Computed values

Calculations on Ag5Li (Pmmm) with LDA yield a lowest optical phonon at the zone centre (negative if imaginary) of 39.26 cm⁻¹.